First-principles data

Zr2TiS2Se4 (space group P3m1), ε_biax = +2% in the (0001) plane by HSE06+D3(BJ) -> calculated band gap 0.82 eV
Li7NbO6 (space group R3), -1% biaxial strain in the (11-20) plane by HSE06@PBE -> calculated band gap 5.81 eV